| crystal | space group | system | functional | remark | result |
|---|---|---|---|---|---|
| In-La co-doped wurtzite AlN with 8.33% In and 8.33% La on the cation sites | - | σ = 0, single SQS configuration, Al40In4La4N48 | LDA | - | longitudinal acoustic velocity along c (open circuit) 8.92 km s⁻¹ |
| a-HfO2 slab with 6.7 surface OH per nm² | - | reaction HCOOH → O2CH* + H* (by O-H scission), 1.19 nm² periodic slab model | r2SCAN+rVV10 | not checked against measurements; one patch of a glass that a learned potential made; other bonds change too | ΔE, separated reactants → adsorbed products -1.55 eV |
| amorphous In-Ga-Zn oxide (In:Ga:Zn = 1:3:2) | - | Ga atom (neighbours O at 1.87, 1.88 and 1.89 Å; nearest metal Zn at 2.90 Å; 1.75 Å from the defect) with the most spin in its sphere at an O vacancy (charge +1; the missing O was bonded to 2 Ga and 2 Zn; nearest metals Zn at 1.6 Å, Ga at 1.8 Å, Ga at 2.3 Å, Zn at 2.4 Å and Ga at 3.4 Å) | LAK on r2SCAN geometries | a learned potential made the glass; this form is never the stable one in HSE06 | local s spin magnetization inside the PAW sphere 0.119 electrons; n_p↑ − n_p↓ within the atomic PAW sphere 0.103 electrons; d-projected spin population within the atomic PAW sphere 0.005 electrons |
| wurtzite Al0.75Sc0.25N with substitutional Ti (8.33% of cations) and substitutional C (8.33% of anions) | - | fully relaxed, single Al32Sc12Ti4C4N44 SQS, single domain | r2SCAN+rVV10 | not checked against measurements | e33 2.59 C/m²; e31 -0.71 C/m²; e15 -0.20 C/m²; piezoelectric modulus e31,f of a laterally clamped film -2.27 C/m² |
| amorphous indium-gallium-zinc oxide with a cation ratio of In:Ga:Zn = 10:1:1 | - | - | DD-PBE0 | a learned potential made the glass | optical dielectric constant 4.00 |
| thermal ALD of Ru on Ru(0001) from Ru(cymene)(tmm), then H2O | - | doses: 10 Pa for 2 s then 100 Pa for 10 s, with 5 s purges, cymene: p-cymene, tmm: trimethylenemethane | a mean-field microkinetic model on r2SCAN+rVV10//rev-vdW-DF2 (worse than guessing on published processes) | this model missed its lab check; the model has no sink for the precursor's carbon, so any that stays limits growth; self-limited growth | net Ru growth per cycle at 400 °C 1.3 atoms/nm² |
| AlN | P63mc | ordered alloy with C on 1 of 8 N sites, wurtzite structure, neutral Al8N7C cell of symmetry Cm, in tension along [0001], other stresses relaxed | r²SCAN | the cell distorts with no load, and only one orientation of that was followed; past the peak, where the crystal may have given way | deformation energy ΔE at 3.4% strain in tension 8.6 meV atom⁻¹ |
| Mg-substituted GaAs (F-43m, 1.56% Mg occupancy on the Ga site, 3.4×10²⁰ cm⁻³) | - | non-SOC calculation, ordered array of neutral impurities, host at its undoped r2SCAN lattice constants | r²SCAN | not checked against measurements | M_rms·V_cell for dopant scattering of holes (q = 0.48 Å⁻¹, states 0.20 eV from E_v) 34 eV Å³ |
| isolated system of one neutral zinc atom and one neutral arsenic atom | - | lowest state found, impact parameter b = 0, vs. E_cm | scalar-relativistic LDA | not checked against measurements | internuclear separation at closest approach for E = 1000 eV 0.574 Å; internuclear separation at closest approach for E = 3000 eV 0.3998 Å |
| aqueous-phase reaction between H2O and GaCl2(SbH2)(H2O) forming GaCl2(OH)(H2O) and SbH3 | - | 1 M in pure H2O, no dissociation, no explicit solvent waters | ωB97M-V/SMD//B3LYP-D4 | checked against only a few measurements | reaction Gibbs energy Δ_rG at 25 °C 8.7 kJ mol⁻¹; electronic energy change of the reaction 30.2 kJ mol⁻¹ |
| half-Heusler MgPtSb | F-43m | averaged over orientations, single crystal with fully diffuse surfaces | RPBE + a Boltzmann size-effect model | not checked against measurements; its bulk resistivity comes from a calculation that missed its lab check | electrical resistivity as a 5 nm thin film at 295 K 27.2 μΩ cm; electrical resistivity as a 10 nm thin film at 295 K 21.2 μΩ cm; electrical resistivity as a 20 nm thin film at 295 K 18.0 μΩ cm; electrical resistivity as a 50 nm thin film at 295 K 16.2 μΩ cm |
| Cl on O's site in amorphous In-Zn oxide (In:Zn = 1:1) | - | at an O site originally bonded to Zn at 1.96 Å, In at 2.09 Å, In at 2.14 Å, Zn at 2.22 Å | r²SCAN | a learned potential made the glass; not checked against measurements; one site in one model | energy change on filling the oxygen vacancy from ½Cl2 (charge 0 before and +1 after, Fermi level at the conduction band edge, negative if favourable) -2.85 eV; energy change on filling the oxygen vacancy from ½Cl2 (charge +2 before and +1 after, Fermi level at the conduction band edge, negative if favourable) -1.64 eV |
| SiO2/GaN(1-100) interface with a nearby oxygen vacancy | - | 0.7 Å from interface 2 in a-SiO2, coordinated by 1 Ga and 1 Si | HSE06 | one site in one model | total spin moment in charge state +1 1 Bohr magnetons; minimum Si-Ga distance across the vacancy (q = +1) 3.93 Å; Hirshfeld spin population of the most spin-polarized atom, Ga, charge state +1 0.55 Bohr magnetons |
| gas-phase ion-pair formation e⁻ + i-C3F7 → CF3CCF3⁺ (rearranged) + F⁻ + e⁻ | - | parent molecule: heptafluoroisopropyl radical | B2GP-PLYP-D3(BJ)//ωB97X-D3(BJ) | not checked against measurements | reaction threshold energy from thermochemistry at 0 K 9.84 eV |
| e + GeF4(PH3) → PH3 + GeF4+ + 2e (dissociative ionization, gas phase) | - | - | B2GP-PLYP-D3(BJ)//ωB97X-D3(BJ) | not checked against measurements | reaction threshold energy from thermochemistry at 0 K 15.03 eV |
| the gas-phase reaction VCl4 + NH3 → VCl3(NH2) + HCl | - | - | transition-state theory on PBE0-D3(BJ) | not checked against measurements; the barrier from the reactants' complex may be much higher | common logarithm of the pseudo-unimolecular rate constant in s⁻¹ at 200 °C with the co-reactant at 100 Pa -3.6; common logarithm of the pseudo-unimolecular rate constant in s⁻¹ at 300 °C with the co-reactant at 100 Pa -2.4; common logarithm of the pseudo-unimolecular rate constant in s⁻¹ at 400 °C with the co-reactant at 100 Pa -1.6 |
| diamond cubic Si | Fd-3m, cubic | V_Si-Te_Si, charge +1, spin 1/2, about Cs symmetry, nucleus: Si with 4 Si at 2.34 to 2.38 Å, 5.94 Å from the atom with the most spin, mean of 2 alike | HSE06 | the isotropic part lacks core polarization | Fermi-contact hyperfine coupling a for silicon-29 -15.0 MHz; A_dip(²⁹Si) (A∥ = A_iso + 2A_dip) -3.08 MHz |
| Cu5K2Te5 | Cmcm, orthorhombic | structure optimized with r2SCAN, axes chosen so that c > b > a | LAK | without dispersion, so weakly bound layers or chains may lie too far apart | Sharvin conductance per unit area through the (111) plane 0.262 ×10¹⁵ S/m² |
| ion-pair production in the gas phase (e + GaCl2Br → GaCl2⁺ + Br⁻ + e) | - | - | CCSD(T)//ωB97X-D3(BJ) | not checked against measurements | reaction threshold energy from thermochemistry at 0 K 8.44 eV |
| Mo((CH3)3CN)2(N(CH3)2)2(NH2) adsorbed on Mo/N-terminated β-Mo2N(001) | - | - | r2SCAN+rVV10//rev-vdW-DF2 | the same calculation in rev-vdW-DF2 missed its lab check | formation energy relative to Mo(s), CH4(g), NH3(g) and H2(g) 5.80 eV |
| Ir(111) (clean surface) | - | surface Ir atom (bonded to 9 Ir, and to C and Mo of the adsorbate; 0.2 Å above the adsorbate-free surface's top heavy atom; one of 2 alike) beside intact adsorbed Mo(CO)6, at a coverage of 0.98/nm² | r2SCAN ΔSCF on r2SCAN+rVV10 geometries | its lab check passed, but had no case like this; at best metastable, as a reacted form is lower | Ir 4f7/2 BE (vs. E_F, one-point calibration to experiment) 60.81 eV; Ir 4f7/2 BE shift from the substrate signal 0.00 eV; initial-state component of the Ir 4f7/2 binding energy shift with respect to the substrate line -0.21 eV; final-state term of ΔE_B(Ir 4f7/2) relative to the substrate peak 0.21 eV |
| O_i in a-In-Zn-O (In:Zn = 1:5) | - | charge -1, with O bonded to Zn at 1.97 Å, Zn at 2.02 Å, Zn at 2.13 Å, In at 2.21 Å | r²SCAN | a learned potential made the glass | Bader charge q_Bader of that O -1.11 e |
| Pb2ZrTiO6 | R3m | C on Pb's site, on the 3a site with 9 O neighbours at a mean 2.77 Å | DD-RSH-CAM | this charge state isn't settled | nearest-neighbour C–O distance, charge state +2 1.26 Å; displacement of C from the lattice site in charge state +2 1.59 Å; nearest-neighbour C–O distance, charge state -1 1.28 Å; displacement of C from the lattice site in charge state -1 1.63 Å; nearest-neighbour C–O distance, charge state -4 1.44 Å; displacement of C from the lattice site in charge state -4 2.39 Å |
| gas-phase dissociative ionization e⁻ + AcOMe → CH3OCO⁺ + CH3 + 2 e⁻ | - | parent molecule: methyl acetate | B2GP-PLYP-D3(BJ)//ωB97X-D3(BJ) | this method's mean absolute error is over its lab check's limit | reaction threshold energy from thermochemistry at 0 K 11.23 eV |